Q: What does HSE06 ΔSCF on r2SCAN geometries give for a hydrogen–lanthanum defect pair (H_i–La_Hf) in monoclinic HfO2 (space group P21/c) (charge 0, atom: O with 1 H at 0.98 Å, 2 Hf at 2.18 to 2.20 Å, 1 La at 2.50 Å and 1 O at 2.57 Å, 1.0 Å from the defect) (remark: such values missed their lab check)?
A: The O 1s binding energy shift with respect to the corresponding site in the pristine bulk is 2.01 eV and the O 1s core-level binding energy shift relative to the average over O sites in the perfect crystal is 1.75 eV.

Q: What does r2SCAN ΔSCF give for a vacancy–titanium defect pair (V_Hf–Ti_Hf) in tetragonal HfSiO4 (space group I41/amd) (charge -2, atom: O with 1 O at 1.49 Å, 1 Si at 1.71 Å and 1 Hf at 2.32 Å, 2.3 Å from the defect) (remark: such values missed their lab check)?
A: The O 1s XPS chemical shift relative to the defect-free host is 1.83 eV, the initial-state component of the oxygen 1s XPS chemical shift, referenced to the defect-free host is 2.06 eV and the ΔEB(O 1s) due to final-state effects (vs. the pristine host) is -0.23 eV.